Calculated properties

Calculations on SiH3OC(CH3)(CHC(CH3)(O)) on Mo(111) with detailed balance with unit sticking on RPBE//rev-vdW-DF2 (remark: the same calculation in rev-vdW-DF2 missed its lab check on binding energies; a lower, chelated state may have been missed) yield a common logarithm of the desorption rate coefficient k_des in s⁻¹ at 200 °C of -0.1, a common logarithm of the desorption rate coefficient k_des in s⁻¹ at 300 °C of 3.3 and a common logarithm of the desorption rate coefficient k_des in s⁻¹ at 400 °C of 5.7. Calculations on RuCp2 adsorbed on Ru(10-15) with detailed balance with unit sticking on optB88-vdW//rev-vdW-DF2 (remark: the same calculation in rev-vdW-DF2 missed its lab check on binding energies; some starts fell apart, so it may be short-lived) yield a common logarithm of the desorption rate coefficient k_des in s⁻¹ at 200 °C of -19.7, a common logarithm of the desorption rate coefficient k_des in s⁻¹ at 300 °C of -13.4 and a common logarithm of the desorption rate coefficient k_des in s⁻¹ at 400 °C of -9.0.